clean Si(001)-2×1, band of the rock of SiH3 bonded to Sn (2 modes per cell) at the reacting site after the step SiH4(g) → SiH3* + H* (at the two atoms of one dimer (bare Si and bare Sn)), 2.4 nm² cell / r2SCAN+rVV10 (remark: not checked against measurements; this method's intensities are noisy on Si and Ge, and weak ones by twofold or more; the product may have lower forms) / infrared intensity (per cell, field normal to the surface): 1.6 km/mol